Computed values

PBEsol gives tetragonal CHfN₃V₃ in P4mm a B0 of 286 GPa.
PET-OMAD-S (machine-learned potential) gives trigonal CHfMoO in P3m1 a B0 of 242 GPa.
PET-OMAD-S (machine-learned potential) predicts that rhombohedral CCdN₂ in R3̄m has a B0 of 92 GPa.
r2SCAN predicts that tetragonal C₂NbTa in P4/mmm has a B0 of 324 GPa.